Computed values

crystal & system & functional & remark & isotropic ²⁹Si hyperfine parameter A_iso [MHz] & silicon-29 dipolar hyperfine coupling constant (A∥ − A_iso)/2 [MHz] \\
\hline
c-Si & substitutional Ag dopant, charge +1, spin 1, about Cs symmetry, nucleus: Si with 4 Si at 2.35 to 2.36 Å, 5.84 Å from the atom with the most spin, mean of 4 alike & DD-PBE0 on HSE06 geometries & the ground state is unsure; the isotropic part lacks core polarization & -3.11 & -1.11 \\